DFT (PBEsol) run on Sr4In2N (space group I41/amd) finished: volume = 29 Å³/atom